Formula; Case; Functional; Remark; Quadrupole coupling C_Q of ²H [MHz]; Field-gradient asymmetry η
amorphous InGaZnO4; "H atom (neighbours Ga at 1.65 Å (which has 3 O), Zn at 1.75 Å (3 O); nearest O at 2.78 and 2.82 Å) at an O vacancy holding one H (charge +1; as H on metal; the missing O was bonded to 2 Ga and 1 Zn; nearest metals Ga at 1.8 Å, Zn at 1.8 Å, Ga at 2.9 Å, Zn at 3.8 Å and Ga at 3.9 Å)"; LAK on r2SCAN geometries; "such values missed their lab check, which had only other elements; a learned potential made the glass"; 0.072; 0.28